Calculated properties

Calculations on substitutional Au on the Ti site in amorphous Ti35Al15N50 (arithmetic mean over sites) with RPBE on r2SCAN geometries (remark: not checked against measurements; a learned potential made the glass) yield an E_sub with μ_Au and μ_Ti set to the bulk elements of 3.59 eV.
With r2SCAN on HSE06 geometries, we obtain for Ge at the Ga position adjacent to Fe at the Ga position (Ge_Ga–Fe_Ga) in α-GaN (charge +1, spin 5/2, about Cs symmetry, nucleus: N with 3 Ga at 1.94 to 1.95 Å and 1 Fe at 1.95 Å, 1.95 Å from the atom with the most spin, mean of 2 alike) (remark: in a test radical the isotropic part was over 25% off the all-electron value) a ¹⁴N Fermi contact hyperfine constant of 6.11 MHz and a ¹⁴N anisotropic hyperfine constant b (A∥ = a + 2b) of 1.06 MHz.
With rev-vdW-DF2, we obtain for Al(CH3)Cp adsorbed on Al-terminated Ni2Al3(10-11) a shortest bond from adsorbate Al to surface Al of 2.59 Å, a minimum bond length from adsorbed-species carbon to surface aluminum of 2.06 Å, a longest Al–C bond in the adsorbed species of 2.21 Å and a largest C-C bond length inside the adsorbate of 1.56 Å.
With HSE06, we obtain for N at the O position adjacent to N at the O position (N_O–N_O) in ordered Hf0.5Zr0.5O2 (space group Pc) (polar orthorhombic phase, Hf and Zr in alternate (001) planes, charge +3, spin 1/2, on the O site with 2 Hf and 1 Zr at a mean 2.11 Å and the O site with 2 Hf and 2 Zr at a mean 2.19 Å, about C1 symmetry, nucleus: O with 2 Hf at 2.04 to 2.15 Å and 1 Zr at 2.18 Å, 2.61 Å from the atom with the most spin) a ¹⁷O isotropic hyperfine coupling constant of -9.94 MHz, an electron–nuclear dipolar coupling constant T for ¹⁷O (A∥ = A_iso + 2T) of -3.91 MHz, a ¹⁷O NQCC of 1.02 MHz, an EFG asymmetry parameter η of 0.74, a Voronoi atomic spin population ρ of 0.023 electrons and a Ns↑ − Ns↓ in the atom's PAW sphere of 0.001 electrons.
With G0W0@ωB97X-D3(BJ)//ωB97X-D3(BJ), we obtain for gaseous SnF4(OMe2) (name: (dimethyl ether)tetrafluorotin) (remark: not checked against measurements) an electron binding energy of occupied level 14, numbered downward from the highest with degenerate levels taken together of 19.2 eV, an electron binding energy of occupied level 15, numbered downward from the highest with degenerate levels taken together of 23.1 eV, an electron binding energy of occupied level 16, numbered downward from the highest with degenerate levels taken together of 25.1 eV, an electron binding energy of occupied level 17, numbered downward from the highest with degenerate levels taken together of 34.2 eV, an electron binding energy of occupied level 18, numbered downward from the highest with degenerate levels taken together of 35.1 eV and an electron binding energy of occupied level 19, numbered downward from the highest with degenerate levels taken together of 36.1 eV.
Calculations on Y on Zr's site next to Y on Zr's site in ZrSiO4 (space group I41/amd) (in its lowest form at each charge) with HSE06 (remark: the spin is unsure; the supercell may bias an open shell's anisotropy; not checked against measurements) yield a formation energy relative to the unstrained crystal at -1.5% hydrostatic volume strain, defect charge 0 of 378 meV, a formation energy relative to the unstrained crystal at +1.5% hydrostatic volume strain, defect charge 0 of -375 meV, a formation energy at -2% (001) biaxial strain relative to the unstrained crystal, q = 0 of 725 meV, a formation energy at +2% (001) biaxial strain relative to the unstrained crystal, q = 0 of -639 meV, a formation enthalpy change of the defect in charge state 0 with uniaxial loading along [100] to -1% strain, preferred orientation of 118 meV and a formation enthalpy change of the defect in charge state 0 with uniaxial loading along [100] to +1% strain, preferred orientation of -211 meV.
With harmonic transition-state theory on optB88-vdW//rev-vdW-DF2, we obtain for scission of surface-bound Al(CH3)3 into surface-bound Al(CH3)2 and CH3 on Mo(110) predosed with O to 6.2 atoms/nm² (surface cell area 1.12 nm²) (remark: the same calculation in rev-vdW-DF2 missed its lab check on clean surfaces' barriers; an adsorbed state may be short-lived; may be too fast, as any rise to the separated fragments isn't counted) a 200 °C forward rate constant, log10(k/s⁻¹) of 12.4, a 300 °C forward rate constant, log10(k/s⁻¹) of 12.5 and a 400 °C forward rate constant, log10(k/s⁻¹) of 12.5.
With r2SCAN+rVV10, we obtain for the reaction SiH(NMe2)3 → SiH(NMe2)2* + NMe2* (dissociative adsorption) on InGaZnO4 (amorphous, bare surface) (1.16 nm² supercell) (remark: one patch of a glass that a learned potential made; charges from the smooth valence density) a net Bader charge on the gas-derived atoms at the transition state of 0.36 e and an adsorbed-product Bader charge summed over the atoms from the gas of 0.41 e.
Calculations on the band of the C-C stretch of CH bonded to two C and Rh (mixed with the skeletal bend at Rh bonded to two C and 9 Rh; the lower in wavenumber of 2 such; one mode per cell) at the reacting site before the step C5H5* + H* → CpH (earlier: CpH dissociates at a bond to H) on Rh(111) (clean) (cell area 1.0 nm²) with PBEsol (remark: not checked against measurements) yield a surface-normal component of the infrared intensity per cell of 0.8 km/mol.
With HSE06 + one-dimensional multiphonon theory, we obtain for N on O's site in rhombohedral LaAlO3 (space group R-3c) (net spin 0 μB at charge +3 and 1 μB at charge +2, in a metastable form at charge +2) (remark: it has rearranged away from the named sites; one charge is never the lowest (negative U); from an extrapolated curve; near or past the s-wave limit, so it only shows fast capture; such values missed their lab check badly, and real capture can be far faster) a σn(T = 300 K) for direct multiphonon capture of an electron at a defect of charge +3 of 4.3e-13 cm², a σn(T = 150 K) for direct multiphonon capture of an electron at a defect of charge +3 of 9.8e-13 cm², a σn(T = 450 K) for direct multiphonon capture of an electron at a defect of charge +3 of 2.6e-13 cm², an electron capture coefficient Cn at 300 K by direct multiphonon capture, initial charge state +3 of 6.7e-06 cm³/s and an Ea of the electron capture cross section around 300 K, defect initially in charge state +3 of -0.03 eV.
With DD-PBE0 on HSE06 geometries, we obtain for Ge on Al's site next to S on N's site in wurtzite AlN (space group P63mc) (charge +1, spin 1/2, about Cs symmetry, nucleus: S with 3 Al at 2.23 to 2.27 Å and 1 Ge at 2.34 Å, part of the defect, 2.34 Å from the atom with the most spin) (remark: this charge is never the stable one; the isotropic part lacks core polarization) a ³³S hfcc a_iso of -0.60 MHz and a ³³S anisotropic hf interaction constant b (A_parallel = a_iso + 2b) of -0.32 MHz.
With harmonic transition-state theory on r2SCAN+rVV10//rev-vdW-DF2, we obtain for the reaction RuF* → Ru* + F* on Ru/Si-terminated CsCl-type RuSi(110) precovered with 14.4 Ru per nm² (surface cell area 0.97 nm²) (remark: the same calculation in rev-vdW-DF2 missed its lab check on clean surfaces' barriers; the surface itself rearranges; the program warned about an electronic state) a 200 °C forward rate constant, log10(k/s⁻¹) of 4.7, a 300 °C forward rate constant, log10(k/s⁻¹) of 6.1, a 400 °C forward rate constant, log10(k/s⁻¹) of 7.0 and a base-10 logarithm of the per-site reverse rate constant in s⁻¹ at 300 °C and unit coverages of 4.4.